Simulation summary

formula & symmetry & functional & result \\
\hline
LaCeZn2As2O2 & P4mm & DFT (r2SCAN) & As 4p orbital occupancy per atom 4.4; DOS-weighted average of E − E$_F$ over occupied As 4p states -3.56 eV; O 2p orbital occupancy per atom 4.7; DOS-weighted average of E − E$_F$ over occupied O 2p states -4.93 eV \\
CuSc$_2$(P$_2$O$_7$)$_2$ & P2$_1$/c & r2SCAN shifted to the HSE06 gap & lowest photon energy with direct absorption coefficient α$_{dir}$ ≥ 1 μm⁻¹ 4.54 eV; calculated absorption threshold measured from the band-gap energy 0.40 eV; lowest photon energy with direct absorption coefficient α$_{dir}$ ≥ 10 μm⁻¹ 7.65 eV; direct-transition absorption coefficient α(589 nm) 0.00 per μm; η$_{max}$ of an ideal 0.5 μm thick solar cell (direct transitions only) 0.0 % \\
C$_8$H$_4$O$_8$Pb$_2$ & P$\bar{1}$ & r2SCAN+rVV10 & calculated E$_g$ 4.04 eV \\
Tl$_6$PuBr$_8$ & P$\bar{3}$1m & r2SCAN+U & Br 4p orbital occupancy per atom 5.3; Br 4p-band center vs. VBM (occupied states) -4.37 eV \\